Simulation summary

## Y3CuGa2Al3 (space group P31m, no. 157), neutral Y-on-Al antisite (Y_{Al}), 27-atom cell
r²SCAN results
density of states within about 0.4 eV of the Fermi energy: 0.424 states/eV per atom

## RuRh2NiAl4 (space group P4mm, no. 99), neutral vacant Al site (Va_{Al}) (next to 6 Al, 4 Rh and 4 Ru), 32-atom cell
r2SCAN-L results
density of states within about 0.4 eV of the Fermi energy: 0.420 states/eV per atom

## Ta4VMoC4 (space group P-1, no. 2), Ta-site W (W_{Ta}) (site 2 of 2), 1 in 12
HSE06 results
remark: doubtful: the cell isn't fully relaxed
density of states within about 0.4 eV of the Fermi energy: 0.394 states/eV per atom

## NbMoRuC (space group P-6m2, no. 187), Nb-site vanadium, 1 in 8
mBEEF results
density of states within about 0.4 eV of the Fermi energy: 0.599 states/eV per atom

## Cr3Si-type Mo3Sn, Sn-site Bi (Bi_{Sn}), 1 in 8
r2SCAN+SOC results
density of states within about 0.4 eV of the Fermi energy: 0.564 states/eV per atom

## NiAs-type ScTe (space group P6_3/mmc, no. 194)
vdW-DF-cx results
density of states within about 0.4 eV of the Fermi energy: 0.820 states/eV per atom

## CsF2 (space group I4/mmm, no. 139), Cs-site K (K_{Cs}), 12.5% K
r²SCAN results
density of states within about 0.4 eV of the Fermi energy: 0.564 states/eV per atom

## ScIn2S4 (space group Imma, no. 74)
rMS-RPBEl results
density of states within about 0.4 eV of the Fermi energy: 0.393 states/eV per atom

## Ti4CoPt3Si4 (space group Pm), neutral Ti-on-Pt antisite (site 3 of 3), 24-atom cell
r2SCAN+SOC results
density of states within about 0.4 eV of the Fermi energy: 0.590 states/eV per atom

## La5Pd2Ga (space group Fmmm, no. 69)
PBEsol results
density of states within about 0.4 eV of the Fermi energy: 1.151 states/eV per atom

## NiAs-type SnCu (space group P6_3/mmc, no. 194)
LAK results
density of states within about 0.4 eV of the Fermi energy: 0.294 states/eV per atom

## UPd5Al2 (space group Fmmm, no. 69)
r²SCAN results
density of states within about 0.4 eV of the Fermi energy: 0.638 states/eV per atom
spin polarisation in the vicinity of the Fermi level: 61.01 %
maximum atom-resolved spin moment: 2.321 μ_B